* hydrogen interstitial defect in amorphous In-Ga-Zn oxide of metal composition In:Ga:Zn = 3:2:1, 174-atom model no. 4: r2SCAN meta-GGA (remark: a learned potential made the glass; the activation energy is too high, to judge by measurements) macroscopic migration barrier, highest saddle on the easiest long-range path minus deepest-site energy, q = +1 1.19 eV
* interstitial H in amorphous InGaZnO4 of low density (5.53 g/cm³), 168-atom sample no. 3: r2SCAN meta-GGA (remark: a learned potential made the glass; the activation energy is too high, to judge by measurements) macroscopic migration barrier, highest saddle on the easiest long-range path minus deepest-site energy, q = +1 1.28 eV
* V_O defect in amorphous In-Ga-Zn oxide, In/Ga/Zn = 2/3/1, 174-atom model no. 2: DD-PBE0 (remark: a learned potential made the glass; not checked against measurements; the highest saddle's energy is only estimated; corrected for the glass's own relaxation) macroscopic migration barrier, highest saddle on the easiest long-range path minus deepest-site energy, q = +2 1.97 eV
* an O vacancy in amorphous In-Ga-Zn oxide (In:Ga:Zn = 2:1:2), 161-atom sample no. 4: HISS (remark: a learned potential made the glass; not checked against measurements; corrected for the glass's own relaxation) macroscopic migration barrier, highest saddle on the easiest long-range path minus deepest-site energy, q = +2 1.59 eV